DFT results

- a-Ga-Zn-O (cation ratio Ga:Zn = 1:1), O atom (bonded to 4 Zn; 3.73 Å from the defect) at an O vacancy holding two H (charge +2; as one H on metal and a hydroxyl; the missing O was bonded to 1 Ga and 2 Zn; nearest metals Ga at 1.7 Å, Zn at 2.1 Å, Zn at 2.1 Å, Zn at 2.9 Å and Zn at 3.8 Å): HSE06 on r²SCAN geometries (remark: such values missed their lab check; a learned potential made the glass) oxygen-17 quadrupolar coupling C_Q 1.86 MHz
- Al1 As8 Ga7 (F-43m), Sn_As defect, an ordered alloy, on the 16e site with 4 Ga neighbours at a mean 2.46 Å: r²SCAN with HSE06 band edges (remark: spin-orbit coupling matters here, and is left out; this method missed its lab check) (-/0) CTL above the VBM 0.30 eV, (-/0) CTL below the CBM 1.19 eV
- hydroxylated m-HfO₂(-111) surface (OH coverage: 2.3 nm⁻² terminal, 2.3 nm⁻² bridging), band of the skeletal bend at Hf bonded to six O (mixed with the In-O stretch of O bonded to two Hf and In; symmetric Hf-O stretch of O bonded to two Hf and In; one mode per cell) at the reacting site after the step O-H* + InMe3 → O-InMe2* + CH4, 1.3 nm² cell: rev-vdW-DF2 (remark: such values missed their lab check in r2SCAN+rVV10; the product may have lower forms) ω_harm 592 cm^-1
- SrZrO₃ perovskite (1 In replacing Zr, 1 H interstitial, 8-f.u. cell), lowest arrangement found, stress-free, space group P1, pseudocubic axes a ≤ b ≤ c, single domain at 0 K and fixed strain: DFT-LDA (remark: the same calculation in r2SCAN+rVV10 missed its lab check) average total (electronic + ionic) dielectric constant 29.4, static relative permittivity along the a axis 25.8, static relative permittivity along the b axis 27.5, static permittivity ε_c 34.8
- α-Al2O3 (R-3c), Re on Al's site, in its lowest form at each charge: HSE (remark: the supercell may bias an open shell's anisotropy; not checked against measurements) lowest eigenvalue of the elastic dipole tensor in charge state 0 (positive for lattice expansion) 12.1 eV, P_2 (q = 0), elastic dipole tensor eigenvalue with P_1 ≤ P_2 ≤ P_3 (positive for expansion) 14.1 eV, highest principal component of the elastic dipole tensor, P_max (charge state 0, positive for expansion of the host) 15.0 eV
- phosphosilicate glass (PSG) with P:Si = 1:8 (Si₃₂P₄O₇₄ model), reaction P=O + HCl → P(Cl)-OH of one molecule with one P=O bond, at one 1.45 Å bond picked as typical, with the attacked P bonded to O at 1.45, O at 1.55, O at 1.55 and O at 1.59 Å, and the double bond's O to 1 P: rev-vdW-DF2 on r²SCAN+rVV10 geometries (remark: not checked against measurements; the glass is a bond-switching model) reactant complex energy with respect to the isolated molecule and the empty glass -0.21 eV
- α-cristobalite SiO2(101) with 4.9 single silanols per nm², band of the bend of OH bonded to Si (mixed with the Si-O stretch of OH bonded to Si; motion of the slab's own bonds; the lower in wavenumber of 2 such; 2 modes per cell) at the reacting site before the step Zn-O-H* + HfCl4 → Zn-O-HfCl3* + HCl (earlier: ZnMe2 binds at O-H and loses Me as CH4, then H2O replaces the grafted group's Me with OH, releasing CH4), 1.6 nm² cell: r²SCAN+rVV10 (remark: such values missed their lab check in r2SCAN+rVV10) harmonic wave number of the lowest-energy mode in the band 980 cm^-1, max. harmonic freq. in the band 996 cm^-1, harmonic infrared absorption frequency for surface-normal polarisation 981 cm^-1, ν̃_harm for in-plane polarised light 989 cm^-1
- rutile SnO₂, Al_Sn-In_Sn, in its lowest form at each charge: r²SCAN (remark: the pair may not be bound; not checked against measurements) algebraically smallest eigenvalue of P_ij, the elastic dipole tensor, in the -2 charge state with E_F at the valence-band edge (positive if the crystal expands) -6.2 eV, second-largest principal value of the elastic dipole tensor P_ij at q = -2 with the Fermi level at the valence band edge (positive sign for expansion) -3.7 eV, largest principal value of the elastic dipole tensor in charge state -2 with the Fermi level at the VBM (positive for lattice expansion) -1.1 eV
- sublimation 1/3 Al3(C6H18PSi2)3H6(s) → AlC6H20PSi2(g) (C6H18PSi2 has SMILES C[Si](C)(C)[P-][Si](C)(C)C), molecular crystal, space group P63: r²SCAN-D4//rev-vdW-DF2 (remark: the same calculation in rev-vdW-DF2 missed its lab check on differences between like compounds) static sublimation energy without vibrational contributions 180.0 kJ mol⁻¹, ΔH_subl at T = 298 K 173.8 kJ mol⁻¹
- w-AlN, Au_Al defect, charge -1, spin 1/2, about C3v symmetry, nucleus: N with 3 Al at 1.86 Å and 1 Au at 2.15 Å, 2.15 Å from the atom with the most spin: HSE isotropic part of the nitrogen-14 hyperfine tensor 21.3 MHz, ¹⁴N anisotropic hyperfine constant b (A∥ = a + 2b) 15.3 MHz, ¹⁴N quadrupole coupling constant e²qQ/h 3.53 MHz, η 0.00, atomic spin population (Voronoi partitioning) 0.299 electrons, integrated s spin density inside the atomic PAW sphere 0.011 electrons
- non-crystalline In–Ga–Zn oxide with [In]:[Ga]:[Zn] = 5:1:6, Zn atom (neighbours O at 1.92, 2.00 and 2.01 Å; H at 1.56 Å; nearest metal In at 2.89 Å; 1.56 Å from the defect) at interstitial H (charge -1; as H on metal; nearest metals Zn at 1.6 Å, In at 2.0 Å, Zn at 2.4 Å, Zn at 2.6 Å and Zn at 3.2 Å): LAK on r²SCAN geometries (remark: such values missed their lab check; a learned potential made the glass; usually not the lowest form at this charge; includes a lasting rearrangement of the glass) ⁶⁷Zn quadrupole coupling constant (C_Q) -23.6 MHz, quadrupole asymmetry parameter η 0.50
- one Y adatom on free-standing monolayer 1H-MoS₂ with one Mo replaced by Nb, where it lands: r²SCAN+rVV10 net Bader charge of Y 1.34 e, Hirshfeld spin population of Y, N↑ − N↓ 1.07 μB, net spin moment 2 μB, shortest yttrium–sulfur distance 2.57 angstrom, shortest yttrium–niobium distance 3.42 angstrom
- [WO₂(C₂H₄O₂)(OH)(H₂O)]- (solvent: water), octahedral, singlet, ligand bound by 2 alcohol O; ligand, in any protonation state: ethylene glycol: B3LYP-D4/C-PCM with 12 explicit outer waters d_mean(W–O_alc) 2.057 angstrom, W–oxo bond length (avg.) 1.755 angstrom, average W–O(hydroxide) bond length 1.917 angstrom, mean W–O(water) bond distance 2.388 angstrom, number of hydrogen bonds donated to outer-sphere water molecules 3, number of H-bonds accepted from outer-shell waters 7
- isolated Ti adatom at a close-packed step edge of Ag(100): GGA-PBEsol (remark: the adatom is metastable, as it's lower once it enters or rearranges the surface) energy change for attachment to the step from the lower terrace, relative to the terrace site -0.534 eV
- a shorted capacitor of polar (Pca21) Hf0.5Zr0.5O2 (001) between W(110) electrodes, 8 cation planes thick, ordered alloy, bcc W strained to fit the film, abrupt single-domain model, polarization counted from cubic fluorite, polarized from bottom to top, with one added H atom between cation planes 5 and 6 from the bottom, one per 79 Å², neutral cell: LDA on r²SCAN+rVV10 geometries (remark: not checked against measurements) E_f of the added H vs. H₂ at 0 K (uncorrected) 0.63 eV
- polar o-HfO₂ co-doped on the cation sublattice with Sc (6.25%) and P (6.25%), stress-free, one quasi-random Hf28Sc2P2O64 cell: DFT-LDA orientationally averaged static dielectric constant, clamped cell 24.2, static dielectric constant for E ∥ a (long axis), clamped cell 19.7, ε_22^S (static) 26.8, ε_33^S (static, polar axis c) 26.2
- h-BN, C_B defect, net spin 0 μB at charge +1 and 1 μB at charge 0: DD-r²SCAN (0/+) CTL above the VBM 4.17 eV, (0/+) CTL below the CBM 2.57 eV
- amorphous In-Ga-Zn oxide (In:Ga:Zn = 1:2:1), interstitial H (charge 0; as H on metal; nearest metals Zn at 1.8 Å, Ga at 2.2 Å, In at 3.2 Å, In at 3.3 Å and Ga at 3.3 Å): HSE (remark: not checked against measurements; a learned potential made the glass; the structure isn't a minimum in HSE06) negative-U indicator E(q) − [E(q+1) + E(q−1)]/2, positive if this form is never stable, counting only the hydride at -1 2.14 eV
- 4H-SiC (P63mc), C on Si's site next to Ti on Si's site, 4H polytype, charge -1, spin 1/2, on the quasi-cubic site of Si and the quasi-cubic site of Si, about C1 symmetry, nucleus: Si with 4 C at 1.83 to 1.90 Å, 3.16 Å from the atom with the most spin: DD-PBE0 on HSE06 geometries (remark: the isotropic part lacks core polarization) isotropic hyperfine interaction with the ²⁹Si nucleus -41.6 MHz, axial spin-dipolar term b of the ²⁹Si A-tensor (A∥ = a_iso + 2b) -2.13 MHz
- CH₃-saturated Si(111), one CH₃ per top Si, one impact of a neutral 50 eV Ar atom, incident along the normal, aimed at a point 0.1 Å from the highest Si atom, on a line that passes 0.96 Å from H 2.3 Å above the top and 0.99 Å from H 2.3 Å above the top, slab at 0 K, depths below the host's highest atom, negative above it: r²SCAN molecular dynamics (remark: one trajectory, not a mean) ΔPE at 0.8 fs -0.01 eV, ΔPE at 5 fs 0.25 eV, ΔPE at 9.2 fs 2.59 eV, ΔPE at 13.7 fs 11.21 eV, ΔPE at 14.7 fs 12.92 eV, ΔPE at 19.7 fs 19.21 eV
- elementary step Mo(C₆H₆)(CO)₃* → Mo(C₆H₆)(CO)₂* + CO* over Mo(110) in the presence of 9.1 preadsorbed NH species per nm², 1.75 nm² cell: RPBE//rev-vdW-DF2 (remark: the barrier may be too high, as the path starts above the reactants' lowest state; counts from the reactant's rearranged layer; the top may be too high, as its layer is in a higher form than the reactant's) TS energy vs. gas-phase reactant 0.61 eV, coverage-induced shift of the transition-state energy from its clean-surface value, both relative to the gas phase 2.73 eV
- wz-GaN:Zn,Zr with 8.33% Zn and 8.33% Zr as percentages of all cation sites, (0001) film at +2% biaxial strain, one quasi-random Ga40Zn4Zr4N48 cell, uniform polarization reversal through the layered hexagonal structure: GGA-PBEsol (remark: not checked against measurements) polarisation switching barrier 337.9 meV per formula unit, end-point energy difference of the switching path (final minus initial) at fixed dopant arrangement -2.1 meV per formula unit, spontaneous polarization P_s (half the switched charge along c) 118.1 μC/cm2
- one Nb atom on free-standing monolayer 1H-MoSe2 with a vacancy of one Mo and three of its Se neighbours (cut from the upper face), where it lands from above, in a periodic sheet of 77 atoms: HSE06+rVV10 on r²SCAN+rVV10 geometries HOMO energy relative to the vacuum level on the atom's side -5.62 eV, energy of the lowest unoccupied state referenced to the atom-side vacuum level -4.83 eV
- Rh1 Si1 (Pnma), Cᵢ migration, in the fastest direction, along [100]: PBEsol + harmonic transition-state theory on rescaled r²SCAN geometries and vibrations (remark: not checked against measurements) common logarithm of the diffusion constant in m² s⁻¹ at 100 °C -21.0, common logarithm of the diffusion constant in m² s⁻¹ at 400 °C -14.4, common logarithm of the diffusion constant in m² s⁻¹ at 800 °C -11.4, activation energy for diffusion from the Arrhenius slope at 400 °C 1.08 eV, common logarithm of the diffusion frequency factor D₀ in m²/s at 400 °C -6.3
- AlMe2(OiPr) adsorbed on bare GaN(10-10), coverage 1.01 per nm², reacted: split into AlC4H10O (on Ga and N) and CH3 (on Ga), 1 Al-C bond opened: ωB97M-V//r²SCAN+rVV10 (remark: not checked against measurements; counts from the monomer, though the vapour can be largely dimers; other products may be lower) reactive adsorption energy from the gas (negative if exothermic) -4.25 eV
- single Na atom adsorbed on Ni(100): RPBE (remark: the same calculation in r2SCAN+rVV10 missed its lab check on metal adatoms) adatom adsorption energy E_ads (gas-phase atom as zero, negative if bound) -1.998 eV
- interstitial O near the interface in model 2 of a-SiO₂ on a-InGaZnO₄, 4.0 Å into the amorphous InGaZnO4 from interface 2, bonded to 2 In + 1 Zn at charge +2, bonded to 2 In + 1 Zn at charge -2: HISS (remark: one site in one model; a metastable level in HSE06; the defect moves or rebonds away from this site; not converged with the cell's size; its depth differs with its charge; the same calculation in HSE06 missed its lab check) E_t − E_v (-1/-2), a-InGaZnO₄ 2.04 eV
- the intermediate in the aqueous cleavage of the Si-N bond of Si(OH)3-NHSiH3 (a cluster model of silicon nitride) by HF, 1 further explicit water, etchant at 1 mol/L, associative path; at this point: adduct: B3LYP-D4/C-PCM Si–N distance to the leaving group 1.980 angstrom, internuclear separation R(Si–F) of the new bond 1.704 angstrom, ∠(new ligand–central atom–leaving group) 179 °
- wz-AlN:Zn,Ti with 16.7% Zn and 16.7% Ti as percentages of all cation sites, (0001) film at +1% biaxial strain, one quasi-random Al32Zn8Ti8N48 cell, uniform polarization reversal through the layered hexagonal structure: DFT-LDA (remark: not checked against measurements) polarisation switching barrier 228.5 meV per formula unit, end-point energy difference of the switching path (final minus initial) at fixed dopant arrangement -2.6 meV per formula unit, spontaneous polarization P_s (half the switched charge along c) 124.2 μC/cm2
- the reaction WO2Cl2* → WO2Cl* + Cl* on Si-terminated tetragonal WSi2(112) precovered with 7.2 H per nm², 1.24 nm² cell: r²SCAN+rVV10//rev-vdW-DF2 (remark: the same calculation in rev-vdW-DF2 missed its lab check on clean surfaces' barriers; the saddle has no imaginary mode on a rigid slab; the layer rearranges into a higher form than its reference, and a lower one may exist) TS energy vs. gas-phase reactant -2.32 eV, coverage-induced shift of the transition-state energy from its clean-surface value, both relative to the gas phase 0.22 eV
- hexagonal GeO₂, Arᵢ defect, in the growth that favours it most, with chemical potentials relative to the elements of 0 eV for Ar: r²SCAN with HSE06 band edges (remark: a lower state may be missing; not checked against measurements) defect formation energy of the +1 charge state for E_F at the valence band edge 1.48 eV, defect formation energy of the 0 charge state for E_F at the valence band edge 2.74 eV, defect formation energy E^f for a mid-gap Fermi level 2.74 eV
- MgZnO2 (Pmc21) with Sb on 6.25% of the Zn sites (1.3×10²¹ cm⁻³), ordered alloy, periodic array of neutral dopants, at the undoped r2SCAN lattice, site symmetry m, no spin-orbit coupling: r²SCAN (remark: not checked against measurements; another form is close in energy, and other methods may prefer it) unfolded-band spectral weight at k_F 64 %, Sb character of the band at the Fermi surface 15 %, projection of the pristine host band onto the atom the dopant replaces, at the Fermi surface 1.9 %